Calculated properties

When cobalt replacing gallium (Co(Ga)) in InGaZnO4 in P2/m (Ga and Zn ordered in rows, charge +1, spin 3/2, about Cs symmetry, nucleus: Co with 5 O at 1.84 to 1.96 Å, part of the defect and with the most spin) is calculated with DD-PBE0 on HSE06 geometries (remark: transition-metal guests' couplings missed their lab check; the ground state is unsure; the orbital term is left out, and may be large), the one-third of the trace of the ⁵⁹Co hyperfine tensor is -141 MHz and the ⁵⁹Co dipolar hyperfine term A_dip (A∥ = A_iso + 2A_dip) is 77.5 MHz.
When magnesium replacing gallium (Mg(Ga)) in β-Ga2O3 (charge +1, spin 1, on the Ga site with 6 O at a mean 2.00 Å, about C1 symmetry, nucleus: O with 2 Ga at 1.90 Å and 1 Mg at 2.07 Å, 3.0 Å from the atom with the most spin) is calculated with DD-PBE0 on HSE06 geometries, the isotropic hyperfine parameter a for ¹⁷O is -37.2 MHz, the ¹⁷O anisotropic hfi parameter (A∥ − a)/2 is -45.4 MHz, the CQ(¹⁷O) is -6.93 MHz and the net unpaired spin inside the atomic Voronoi polyhedron is 0.574 electrons.
We ran scalar-relativistic LDA on a two-atom system of uncharged Ca and Ir in free space (lowest state found, E(AB) − E(A) − E(B)) (remark: not checked against measurements; lacks spin-orbit coupling, which matters here) and found that its potential energy of interaction with the atoms 1 Å apart is 134.1 eV, its potential energy of interaction with the atoms 1.1 Å apart is 81.03 eV, its potential energy of interaction with the atoms 1.2 Å apart is 48.17 eV, its potential energy of interaction with the atoms 1.3 Å apart is 27.42 eV, its potential energy of interaction with the atoms 1.4 Å apart is 14.36 eV and its potential energy of interaction with the atoms 1.5 Å apart is 6.292 eV.
We ran ωB97M-V/SMD//B3LYP-D4 on the second transition state in the aqueous cleavage of the Si-O bond of Si(OH)3-OPO(OH)2 (a cluster model of phosphosilicate glass) by H3PO4 (3 further explicit waters, etchant at 1 mol/L, associative path; at this point: Si-O breaks) and found that its Si(central)–O(leaving) Wiberg index is 0.28, its intrinsic atomic orbital partial charge on the central silicon atom is 1.90 e and its IAO charge on the leaving O is -0.98 e.
When the etch step (*CH2)(*O)2SiF + HF(g) + H2O(g) → (*CH2)(*O)SiF2 + *OH + H2O(g) (HF breaking the Si-O back bond, with H2O as the proton's relay; CH2 in place of one of the site's O neighbours) on α-cristobalite SiO2(101) at a single-silanol coverage of 4.9 groups/nm² (simulation cell of 1.63 nm²) is calculated with HSE06-D3(BJ)//r²SCAN+rVV10, the theoretical HOMO–LUMO gap of the thin slab before the step, including surface states is 7.75 eV, the pre-reaction highest occupied energy level of the slab with respect to vacuum is -9.10 eV, the energy of the lowest unoccupied state of the initial slab, referenced to vacuum is -1.35 eV, the theoretical energy gap Eg of the thin slab with its surface states at the transition state is 7.14 eV, the theoretical gap between the highest occupied and lowest unoccupied levels of the thin slab, surface states included, after the step and loss of any gaseous product is 7.50 eV and the position of the slab's highest occupied electronic level after the step and loss of any gaseous product (vacuum level set to zero) is -8.91 eV.
When a Pca2_1 HfO2 (001) slab in vacuum (6 cation layers) (polar axis [001], adsorbed species: OH⁻ (positive face) and H⁺ (negative face), 1 each per 26 Å²) is calculated with PBEsol on r²SCAN+rVV10 geometries (remark: not checked against measurements; sensitive to the arrangement of H), the vacuum level of the positively polarized surface relative to the negatively polarized surface is 0.11 eV.
We ran rev-vdW-DF2//r²SCAN+rVV10 on Al(NMe2)3 adsorbed on amorphous Al2O3 with 7.2 OH per nm² (coverage 0.90 per nm², intact) (remark: not checked against measurements; one small patch, and a learned potential made the glass; counts from the monomer, though the vapour can be largely dimers; the surface is metastable, as it has a lower form; at best metastable, as a reacted form is lower in r2SCAN+rVV10; a bond of the surface opens) and found that its adsorption energy E_ads (negative = exothermic) is -2.12 eV.
When O3(a) → O2(a) + O(a) on the Ru(10-11) facet is calculated with rev-vdW-DF2 (remark: this method missed its lab check; it probably has a faster way to split; no saddle, as the path falls straight to the products; a reactant or product has no intact minimum), the apparent activation energy along the proposed path, relative to the reactant in the gas phase is -4.23 eV.
When Mo bicrystal (bcc) with C interstitial at its asymmetric Σ27 (1 -4 1)/(-11 -4 5) boundary, 35.4° (site ranked 43 of 67 by stability with a machine-learned interatomic potential (1 = most stable), 0.79 solute atoms/nm²) is calculated with r²SCAN (remark: not checked against measurements), the segregation energy relative to the most stable bulk Mo site (negative = bound) is -0.56 eV.
When the reaction Ru(EtCp)(dmpd) → Ru(EtCp)* + dmpd* (Ru(EtCp)(dmpd) = (2,4-dimethylpentadienyl)(ethylcyclopentadienyl)ruthenium) at a full inhibitor layer of butylphosphonic acid (bound by BuPO3H2 → PC4H10O3* + ½ H2; 5.6 per nm²), less one molecule per cell, on bare TiN(100) (1.78 nm² cell, gas at 10 Pa) is calculated with transition-state theory on rev-vdW-DF2//r²SCAN+rVV10 (remark: not checked against measurements; a surface atom is drawn up, over an unknown barrier; from a constrained structure, not a true saddle; its electronic state is in doubt; the final products' energy is unknown; with estimated vibrations), the log10 of the net turnover frequency in s⁻¹ at 150 °C, neglecting competing reactions is -93.7, the log10 of the net turnover frequency in s⁻¹ at 250 °C, neglecting competing reactions is -76.1 and the log10 of the net turnover frequency in s⁻¹ at 350 °C, neglecting competing reactions is -64.1.
When the gas-phase reaction SnCl(NMe2)3 → SnCl(NMe2)2 + NMe2 is calculated with CCSD(T)//PBE0-D3(BJ) (remark: not checked against measurements; the program warned about an electronic state), the bond dissociation energy at 298 K (as an enthalpy) is 274.2 kJ/mol.
We ran HSE06 on r²SCAN geometries on an O atom (bonded to 2 Ga; to 2 Ga and 1 Zn without the defect; 2.51 Å from the defect) at an O vacancy holding two H (charge 0; as two H on metals; the missing O was bonded to 1 In and 2 Ga; nearest metals Ga at 1.8 Å, In at 2.1 Å, Ga at 2.5 Å, Zn at 3.3 Å and Ga at 3.4 Å) in amorphous InGaZnO_x (In/Ga/Zn molar ratio 2/3/1) (remark: such values missed their lab check; a learned potential made the glass) and found that its ¹⁷O quadrupolar coupling constant C_Q is 4.95 MHz.
We ran detailed balance with unit sticking on r²SCAN+rVV10//rev-vdW-DF2 on N(CH3)3 adsorbed on Cu(111) (remark: the same calculation in rev-vdW-DF2 missed its lab check on binding energies) and found that its log10 of the rate constant for desorption in s⁻¹ at 200 °C is 6.1, its log10 of the rate constant for desorption in s⁻¹ at 300 °C is 7.9 and its log10 of the rate constant for desorption in s⁻¹ at 400 °C is 9.1.
We ran PBE0-D3(BJ)//ωB97X-D3(BJ) on the gas-phase dissociative ionization e⁻ + RhMe(CO) → RhMe + CO⁺ + 2 e⁻ (remark: not checked against measurements; a ground state's spin is unsure) and found that its thermochemical onset at 0 K is 16.11 eV.
When the band of the Si-H stretch of SiH bonded to three Si (one mode per cell) at the reacting site before the step Si-H* + HfCl4 → Si-HfCl3* + HCl on H-passivated Si(111) surface with one H bonded to each top-layer Si (in-plane cell area of 1.2 nm²) is calculated with GGA-PBEsol (remark: not checked against measurements), the IR intensity per cell with the field normal to the surface is 12 km/mol.
When a Ga atom (neighbours O at 1.81, 1.84, 1.85 and 1.87 Å; nearest metal Zn at 2.99 Å) in amorphous InGaZnO_x (In/Ga/Zn molar ratio 1/3/2) (defect-free quenched configuration #4) is calculated with r²SCAN ΔSCF (remark: not checked against measurements; a learned potential made the glass), the Ga 2p XPS binding energy shift vs. the mean over Ga atoms in the defect-free film is -0.54 eV.
When the gas-phase dissociative ionization e⁻ + Al(CH2SiMe3)Cl2 → Al(CH2SiMe3)Cl + Cl⁺ + 2 e⁻ is calculated with ωB97M-V//ωB97X-D3(BJ) (remark: not checked against measurements), the thermochemical onset at 0 K is 18.18 eV.
When gaseous Mn(O2CH)2 (name: bis(formato)manganese) is calculated with B2GP-PLYP-D3(BJ)//ωB97X-D3(BJ) (remark: not checked against measurements; spin-contaminated), the ionization energy without geometry relaxation is 10.68 eV.
When the reaction AlCpI2* → AlI2* + (Cp)* on Al-terminated Al3Ti(110) is calculated with RPBE//rev-vdW-DF2, the energy barrier for the surface reaction from the adsorbed initial state is 0.45 eV and the energy of the activated complex relative to the reactant in the gas phase is -0.55 eV.
When the ligand transfer F* + HCl → Cl* + HF, which hands Cl to the added Zr atom (originally bonded to 6 F) on β-ZrF4(100) carrying one extra ZrF4 formula unit (surface area of 1.54 nm² per cell) is calculated with rev-vdW-DF2//r²SCAN+rVV10 (remark: not checked against measurements), the energy of adsorption before the reaction step (negative if bound) is -0.47 eV, the reaction energy from the separated reactants to the separated products is 0.38 eV, the energy of reaction from the isolated reactants to the adsorbed products, without desorption is -0.57 eV and the reaction energy of the product desorption step is 0.94 eV.
When sulfur replacing nitrogen (S(N)) in β-Si3N4 (isotropic average, defects of charge +1 at the N(2c) site on the C3 axis, excluding scattering by free carriers) is calculated with PBEsol (partly with r²SCAN force constants) + T-matrix and Boltzmann transport (remark: the same calculation in r2SCAN missed its lab check on dopants that give free carriers; the defect's scattering is probably a little low; this method makes the pure crystal's conductivity far too high; a defect's relative effect may be much too large), the defect concentration for a 10% reduction in lattice thermal conductivity at room temperature is 1e+19 cm⁻³ and the defect concentration for a 50% reduction in lattice thermal conductivity at room temperature is 2e+20 cm⁻³.
We ran rev-vdW-DF2//r²SCAN+rVV10 on the reaction I* + H* → HI(g) (recombinative desorption) at the two atoms of one dimer (Si-I and Ge-H) on otherwise clean Si(001)-2×1 (2.36 nm² cell) (remark: not checked against measurements) and found that its overall reaction energy, products separated is 2.26 eV.
We ran GGA-PBEsol on Zn/Zr co-doped rocksalt AlN with 8.33% Zn and 8.33% Zr on the cation sites (fully relaxed, single Al40Zn4Zr4N48 SQS) (remark: not checked against measurements) and found that its cell parameter a is 4.133 Å.
We ran LAK on r²SCAN geometries on an O atom (neighbours Ga at 1.85 Å (which has 3 O), Ga at 1.93 Å (5 O), Zn at 2.10 Å (4 O), Zn at 2.20 Å (4 O); 2.34 Å from the defect) at an O vacancy holding one H (charge 0; as H on metal; the missing O was bonded to 1 Ga and 3 Zn; nearest metals Ga at 1.7 Å, Zn at 2.1 Å, Zn at 2.1 Å, Zn at 2.5 Å and Ga at 3.2 Å) in amorphous Ga-Zn oxide (Ga:Zn = 1:5) (remark: not checked against measurements; a learned potential made the glass; this form is never the stable one in HSE06) and found that its ¹⁷O isotropic hfcc is -61.3 MHz, its smallest-magnitude principal value of the ¹⁷O hyperfine tensor is -48.5 MHz, its ¹⁷O hyperfine principal value (intermediate in magnitude) is -48.6 MHz and its principal value of A(¹⁷O) with the largest magnitude is -86.8 MHz.
We ran LDA on r²SCAN+rVV10 geometries on a free-standing ZrO2 slab (parent phase: non-polar orthorhombic Pbcn, orientation: (001), cation layers: 6) (indexed with a = 5.0 Å, b = 5.6 Å, c = 5.2 Å, coverage of 2 H2O per 28 Å² on each surface) (remark: not checked against measurements; the Pbcn crystal isn't quite a minimum; it may have no barrier to the lower form; sensitive to the arrangement of H; only metastable) and found that its absolute electrostatic potential energy difference between the vacuum regions on either side of the slab is 0.00 eV.
When the aqueous conversion of [Ce(O2)(H2O)6]²⁺ (dodecahedral, singlet, ligand bound by 2 O) to [Ce(O2)(H2O)7]²⁺ (tricapped trigonal prismatic, singlet, ligand bound by 2 O) (balanced by liquid water; ligand, in any protonation state: peroxide) is calculated with ωB97M-V/SMD//B3LYP-D4 with 12 explicit outer waters and a learned potential's vibrations (remark: not checked against measurements; unsure by about 10 kJ/mol), the ΔG°(25 °C) is 11.0 kJ/mol.
We ran LAK on r²SCAN geometries on a Ga atom (bonded to 4 O; 2.69 Å from the defect) at an O vacancy (charge +2; the missing O was bonded to 2 Ga and 1 Zn; nearest metals Zn at 2.1 Å, Ga at 2.7 Å, Ga at 2.9 Å, Ga at 3.3 Å and Ga at 3.3 Å) in amorphous In-Ga-Zn oxide (In:Ga:Zn = 1:2:1) (remark: such values missed their lab check; a learned potential made the glass; includes a lasting rearrangement of the glass) and found that its C_Q(⁷¹Ga) is -23.6 MHz.
When a free-standing (100) nanofilm (thickness 1.85 nm) of Ag in Fm-3m (9 ML thick) is calculated with RPBE on rescaled r²SCAN geometries (remark: not checked against measurements), the per-atom excess energy E_exc vs. bulk (0 K) is 0.075 eV per atom and the surface excess energy based on nominal area at 0 K is 0.61 J m⁻².
When wurtzite-type GaN with antimony substituted on 8.33% of the cation sites (fully relaxed, single Ga44Sb4N48 SQS) is calculated with GGA-PBEsol (remark: not checked against measurements; the gap is narrow, which makes responses unsure), the kt² is 0.0 %.
We ran rev-vdW-DF2//r²SCAN+rVV10 on the reaction HfCp2Cl2 → Hf(C5H5)2Cl* + Cl* (HfCp2Cl2 = dichlorobis(cyclopentadienyl)hafnium) on bare Pt(111) (1.07 nm² cell) (remark: not checked against measurements; its electronic state is in doubt) and found that its reaction energy before product desorption, relative to the separated reactants, with the surface annealed is -1.00 eV.
We ran PBE0-D3(BJ)//ωB97X-D3(BJ) on the gas-phase electron-impact dissociative ionization e + SFCl → SF⁺ + Cl + 2e (remark: not checked against measurements) and found that its thermochemical onset at 0 K is 12.93 eV.
When a hafnium interstitial (Hf(i)) in HfSi in Pnma is calculated with r²SCAN (remark: not checked against measurements; its lowest form is Hf on Si's site plus Si interstitial), the E_f,eff (300 °C, stoichiometric composition) is 8.04 eV and the complex binding energy for Hf on Si's site and Si interstitial (positive if bound) is 2.06 eV.